DFT results

A (001) slab of strontium palladium oxide (SrPd3O6) (Cmmm, no. 65) was studied in r²SCAN, where its surface energy equals 1.09 J/m².
In2SeS2 (R3m, no. 160) was studied in HSE, where its theoretical band gap equals 1.25 eV.
Within HSE, KBa6TiRu4O18 (P-3m1, no. 164) is found to have a theoretical band gap of 0.00 eV.
manganese titanium oxide (MnTiO4) (P2_1/m, no. 11) was studied in r2SCAN+U, where its energy of formation equals -2.53 eV per atom.
scandium molybdenum nitride (Sc2MoN4) (Pnma, no. 62) was studied in r²SCAN, where its electronic permittivity by r2SCAN equals 7.36.
Within r²SCAN, a (0001) slab of lithium magnesium zirconium germanide (Li3Mg22ZrGe13) (R3, no. 146) (remark: on the Mg12Zr side of (0001), with the saddle 0.64 eV below the gas) is found to have a barrier to splitting gaseous NH3 in r2SCAN of 0.00 eV.
cesium magnesium oxide (Cs4MgO3) (P-1, no. 2) was studied in r2SCAN+rVV10, where its net moment equals 0.00 μB per atom.
C3F4 (001) (Pbcn, no. 60) was studied in r2SCAN+rVV10, where its surface energy equals 0.12 J/m².